Calculated properties

Crystal; Space group; Case; Functional; Result; experiment
rhombohedral Ru₂Ge₃; R-3c; +1% biaxial strain in the (10-10) plane; HSE; calculated band gap 0.89 eV; unstrained Ru2Ge3 (tetragonal high-temperature phase, P-4c2): band gap 0.34 eV (high-temperature phase, gap derived from resistivity, resistivity vs temperature)
trigonal Ni₃AgCu₂; P3m1; -; MACE-MPA-0 (machine-learned potential); volume 12.5 Å³/atom; -
monoclinic Na₂ScBiSe₂S₂; P2/m; +1.5% biaxial strain in the (001) plane; HSE; volume 24.0 Å³/atom; -
monoclinic C₂F₆O; P2₁/m; -; GW (G0W0 from HSE06); calculated smallest direct gap 10.43 eV; -
monoclinic Sr₂Zn₂As₃; C2/m; -1.2% biaxial strain in the (001) plane; r²SCAN; "longest distance from Sr to its first shell of neighbours 3.440 Å; strain normal to the (001) plane 0.818 %"; -
TiV2CrC4; R3m; -; SevenNet-l3i5 (machine-learned potential); formation energy -0.46 eV/atom; -
orthorhombic NbIr; Pmma; -; SCAN; "reflectance at 589 nm 53.64 %; refractive index at 589 nm 3.798; extinction coefficient at 589 nm 3.123; refractive index at 193 nm 1.532; extinction coefficient at 193 nm 2.801"; -
tetragonal Cs₂AgCuBr₆; I4/mmm; +3% biaxial strain in the (001) plane, other dimensions held; PET-MAD-S 1.6+D3(BJ) (machine-learned potential); "energy relative to the unstrained cell 9.250 meV/atom; mean in-plane stress, positive in tension 1.391 GPa"; -